{"formula": "InGaAl2Se6", "sg": "Cm", "xc": "PBEsol+D3(BJ)", "remark": "doubtful: it includes the strain energy of another functional's geometry", "excess enthalpy over a mechanical mixture of Cmc21 InAlSe3 and Cmc21 GaAlSe3 [meV per atom]": 3.606}